Within PBEsol on r2SCAN+rVV10 geometries, rock-salt MgO with 2 Be for Mg in 16 formula units (one quasi-random cell, stress-free, space group Cm, pseudocubic axes a ≤ b ≤ c) (remark: not checked against measurements) is found to have a mean Born effective charge Z*_aa of Be of 1.93 e, a bb component of the Born effective charge tensor averaged over Be sites of 1.93 e, an average c-axis Born charge of beryllium of 1.98 e, a mean Born effective charge Z*_aa of Mg of 1.97 e, a bb component of the Born effective charge tensor averaged over Mg sites of 1.97 e and an average c-axis Born charge of magnesium of 1.96 e.